Calculated properties

hybrid DFT (HSE06) gives NbB (I41/amd) a density of states within about 0.4 eV of the Fermi level of 0.218 states/eV per atom.
DFT (r2SCAN) gives cubic spinel V₂ZnO₄ (remark: not the ground state) a density of states within about 0.4 eV of the Fermi level of 0.502 states/eV per atom, a spin polarisation near the Fermi level of 99.47 % and a largest spin moment on one atom of 1.840 μB. As measured, it has an ordered moment of 0.8 μB (for V).
DFT (r2SCAN) gives vanadium-site Ce (Ce_V) in D022 vanadium trialuminide (No. 139) (on 1 of 9 sublattice sites) a density of states within about 0.4 eV of the Fermi level of 0.427 states/eV per atom and a spin polarisation near the Fermi level of -27.84 %.
vdW-DF-cx predicts that W (wolfram) (No. 223) has a density of states within about 0.4 eV of the Fermi level of 0.441 states/eV per atom.